DFT results

crystal & symmetry & system & method & remark & result \\
\hline
CsPbBrCl$_{2}$ perovskite & P4/mmm, tetragonal & - & HSE03 & doubtful: it includes the strain energy of another functional's geometry & energy of mixing ΔE$_{mix}$ (reference states: CsPbBr$_{3}$ and CsPbCl$_{3}$, both in space group Pm-3m) 2.073 meV per atom \\
cotunnite-type CaH2 & Pnma & neutral H vacancy (4-fold site), 24-atom cell, Ca-rich & DFT-PBEsol & doubtful & E$_{f}$ 0.44 eV \\
LaRhGe$_{3}$ & I4mm, tetragonal & (100)-oriented surface, 8.9 Å film & DFT-PBE & - & mean distance to the closest neighbouring atom 2.598 Å; slab thickness between the outermost nuclei 6.936 Å; shortest interatomic distance 2.383 Å \\
AlBN$_{2}$ & Pmc2$_{1}$, orthorhombic & - & DFT (r2SCAN) & - & ρ 3.397 g/cm3; mean distance to the closest neighbouring atom 1.658 Å; average distance d$_{avg}$ from Al to the 4 nearest atoms 1.859 Å; average distance d$_{avg}$ from B to the 4 nearest atoms 1.625 Å \\
MgCdSSe & R3m, rhombohedral & point defect P$_{S}$, 1 in 7 & DFT (r2SCAN) & - & total magnetic moment per cell 1 μ_B; highest spin magnetic moment among all atomic sites 0.294 μ_B \\
ReSTe & F-43m, cubic & (001)-oriented surface, 5.0 Å film & DFT-PBEsol & - & surface energy σ 0.67 J/m^2 \\
NbWSSe$_{3}$ & P3m1, trigonal & - & PBE+D3(BJ) & doubtful & N(E) within ~0.4 eV of E$_{F}$ 0.411 states/eV per atom \\
ZrTi$_{2}$N$_{2}$O & I4mm, tetragonal & (110)-oriented surface, 6.6 Å film & DFT-PBE & doubtful: it includes the strain energy of another functional's geometry & surface energy σ 1.06 J/m^2 \\
InBNSb & R3m & O substituting for N, 1 in 7 & DFT (r2SCAN) & - & N(E) within ~0.4 eV of E$_{F}$ 0.131 states/eV per atom \\
D022 VAl3 & I4/mmm & (100) surface, 7.5 Å film & DFT-PBE & - & surface energy σ 1.88 J/m^2 \\
ThRh$_{2}$Si$_{2}$ & I4/mmm, tetragonal & - & DFT (r2SCAN) & - & heat of formation -1.15 eV/atom \\
Ga2NP & R3m & (11-20) surface, 5.3 Å film & MS2 & - & electron affinity 4.43 eV \\
WSeTe & - & 2D sheet, under +1.2% of biaxial strain in its plane & DFT (LDA) & doubtful & VBM depth below vacuum 5.81 eV \\
Mg$_{3}$Zn$_{5}$Se$_{6}$Te$_{2}$ & P1, triclinic & - & DFT (LDA) & - & directional harmonic mean hole mass ⟨1/m$_{h}$*⟩⁻¹ 0.313 m0; energy of mixing ΔE$_{mix}$ (reference states: Zn$_{4}$Se$_{3}$Te and Mg$_{4}$Se$_{3}$Te, both in space group Cm) 12.95 meV per atom \\
SnWO5 & Pmc21 & Nb substituting for Sn, 1 in 4 & DFT (r2SCAN) & doubtful: it includes the strain energy of another functional's geometry & substitution energy E$_{sub}$ -4.82 eV \\
Li$_{2}$HOI & Pnma, orthorhombic & - & hybrid DFT (HSE06) & - & calculated min. direct gap 5.453 eV \\
Ga$_{5}$AlP$_{3}$As$_{3}$ & Pm, monoclinic & point defect Si$_{As}$ (site 2 of 3), 1 in 6 & DFT-PBEsol & - & calculated maximum gap around the Fermi energy 0.854 eV; calculated HOMO-LUMO energy gap ΔE$_{HL}$ 0.000 eV \\
Mg$_{2}$SnS$_{3}$ & Immm, orthorhombic & - & DFT (r2SCAN) & - & heat of formation -1.18 eV/atom \\
Cd$_{2}$HgS$_{2}$Te & P3m1, trigonal & neutral point defect V$_{Cd}$ (next to 1 S and 3 Te), 24-atom cell & DFT-PBEsol & - & calculated HOMO-LUMO energy gap ΔE$_{HL}$ 0.000 eV \\
Sr3CaSi8 & R32 & neutral Si vacancy (site 1 of 2), 24-atom cell, from the pure elements & SCAN & doubtful: it includes the strain energy of another functional's geometry & E$_{f}$ 1.22 eV \\
diamond cubic Si & Fd-3m & (111) surface, 15.7 Å film, hydrogen-capped & HSEsol & - & VBM depth below vacuum 5.14 eV \\
ZrGe2SiO8 & Pm & - & DFT-PBEsol & - & conduction-band effective mass 0.47 m0 \\
AlPb$_{2}$TaO$_{6}$ & Pmm2, orthorhombic & point defect F$_{O}$ (site 4 of 5), 16.7% F & DFT (r2SCAN) & - & calculated maximum gap around the Fermi energy 2.168 eV; calculated HOMO-LUMO energy gap ΔE$_{HL}$ 0.000 eV \\
KMnFeAs$_{2}$ & Cmme, orthorhombic & (110)-oriented surface, 7.3 Å film & DFT-PBEsol & - & mean distance to the closest neighbouring atom 2.499 Å; slab thickness between the outermost nuclei 6.509 Å; shortest interatomic distance 2.244 Å \\